Task: estimate the r2SCAN ΔSCF on r2SCAN+rVV10 geometries result for an Al atom (bonded to 3 C, and to O and Al of the surface) of intact adsorbed AlEt3 on Al2O3(0001) (α phase, clean surface) (0.73 nm⁻² coverage) (remark: its lab check passed, but had no case like this; its calibration, in a metal, may not carry over; at best metastable, as a reacted form is lower).
Answer: binding energy E_b of the aluminum 2p3/2 level with respect to the vacuum level of the surface without adsorbates (calibrated to one measured line) 78.35 eV

Task: estimate the PBEsol ΔSCF on r2SCAN+rVV10 geometries result for a surface Al atom (bonded to 6 Ru and 2 Al, and to F of the adsorbate; level with the adsorbate-free surface's top heavy atom; one of 2 alike) beside reacted CF3 (split into CF (on Ru) and 2 × F (on Al and Ru)) on pristine RuAl(110) (1.00 nm⁻² coverage) (remark: its lab check passed, but had no case like this; its calibration, in a metal, may not carry over; other products may be lower).
Answer: Al 2p3/2 XPS peak position on a Fermi-referenced binding-energy scale calibrated with one measured line 72.48 eV

Q: What does PBEsol ΔSCF on r2SCAN+rVV10 geometries give for a surface Al atom (bonded to 6 Ni and 4 Al, and to Co of the adsorbate; level with the adsorbate-free surface's top heavy atom) beside intact adsorbed Co(CO)3(NO) on pristine NiAl(110) (1.08 nm⁻² coverage) (remark: its lab check passed, but had no case like this; its calibration, in a metal, may not carry over)?
A: The Al 2p3/2 XPS peak position on a Fermi-referenced binding-energy scale calibrated with one measured line is 72.46 eV.

Task: estimate the PBEsol ΔSCF on r2SCAN+rVV10 geometries result for an Al atom (bonded to 3 C, and to O of the surface) of intact adsorbed AlMe3 on amorphous InGaZnO4 surface with OH at an areal density of 6.9 nm⁻² (0.86 nm⁻² coverage) (remark: its lab check passed, but had no case like this; one small patch, and a learned potential made the glass; the surface is metastable, as it has a lower form; its calibration, in a metal, may not carry over; at best metastable, as a reacted form is lower).
Answer: binding energy E_b of the aluminum 2p3/2 level with respect to the vacuum level of the surface without adsorbates (calibrated to one measured line) 76.90 eV

Q: What does r2SCAN ΔSCF on r2SCAN+rVV10 geometries give for an Al atom (in AlCl2; bonded to 2 Cl, and to 2 O of the surface) of the adsorbed product of the step O-H* + AlCl3 → O-AlCl2* + HCl on low-cristobalite SiO2 (101) facet terminated by single silanols at 4.9/nm² (0.61 nm⁻² coverage) (remark: its lab check passed, but had no case like this; its calibration, in a metal, may not carry over; the product may have lower forms)?
A: The binding energy E_b of the aluminum 2p3/2 level with respect to the vacuum level of the surface without adsorbates (calibrated to one measured line) is 81.02 eV.